{"formula": "lateral Hf transport along the coincidence interface of the (111) face of Cu with the Si-terminated (111) face of 3C-SiC", "case": "13:9 supercell match, relative rotation 13.9°, with the strain (-1.4% and -1.4%) applied to SiC", "xc": "PBEsol", "remark": "the same calculation in r2SCAN missed its lab check; an idealized interface", "Hf–V pair migration energy along [-101] (Cu sites) [eV]": 1.34, "Hf–V pair migration energy along [1-21] (Cu sites) [eV]": 1.34}